Computed values

We ran optB88-vdW//rev-vdW-DF2 on the elementary step MoO2F* → MoO2* + F* on O-covered Mo(110) with 10.7 preadsorbed O atoms per nm² (1.12 nm² of surface per periodic cell) (remark: the same calculation in rev-vdW-DF2 missed its lab check on clean surfaces' barriers; the layer has a lower arrangement that the search missed; the barrier may be too high, as the path starts above the reactants' lowest state; the surface itself rearranges; the layer rearranges into a higher form than its reference, and a lower one may exist) and found that its change in transition-state energy from the clean surface, with both energies relative to the gas is 2.84 eV.

We ran optB88-vdW//rev-vdW-DF2 on *CCHCHCHCO → *CCHCHCHC + *O on Rh(111) predosed with oxygen to 7.9 atoms nm⁻² (1.01 nm² of surface per periodic cell) (remark: the same calculation in rev-vdW-DF2 missed its lab check on clean surfaces' barriers; the barrier may be too high, as the path starts above the reactants' lowest state; the layer rearranges into a higher form than its reference, and a lower one may exist; the search may have missed a lower arrangement of the layer) and found that its change in transition-state energy from the clean surface, with both energies relative to the gas is 2.54 eV.

When O2* dissociation to 2 O* on C2H5/Ru(10-15) at a coverage of 5.9 C2H5/nm² (1.35 nm² of surface per periodic cell) is calculated with rev-vdW-DF2 (remark: this method missed its lab check on clean surfaces' barriers; the layer has a lower arrangement that the search missed; the layer rearranges into a higher form than its reference, and a lower one may exist; the search may have missed a lower arrangement of the layer), the change in transition-state energy from the clean surface, with both energies relative to the gas is 0.81 eV.

When the reaction Ir(MeCp)(chd)* → Ir(cyclo[C(CH2)CHCHCHCH])(chd)* + H* on Ir(111) precovered with 5.6 NH per nm² (1.61 nm² cell, chd: 1,3-cyclohexadiene) is calculated with rev-vdW-DF2 (remark: this method missed its lab check on clean surfaces' barriers; the layer has a lower arrangement that the search missed; the barrier may be too high, as the path starts above the reactants' lowest state; the search may have missed a lower arrangement of the layer; it binds differently on the clean surface), the change in transition-state energy from the clean surface, with both energies relative to the gas is 0.83 eV.

We ran rev-vdW-DF2 on the reaction Cu(dmap)2* → Cu(CH3N(CH3)CH2CH(CH2)O)(dmap)* + H* on Al-terminated θ-CuAl2(001) precovered with 5.5 CH3 per nm² (1.83 nm² cell, dmap: 1-dimethylamino-2-propoxide) (remark: this method missed its lab check on clean surfaces' barriers; the surface itself rearranges; the layer rearranges into a higher form than its reference, and a lower one may exist; it binds differently on the clean surface) and found that its change in transition-state energy from the clean surface, with both energies relative to the gas is 1.02 eV.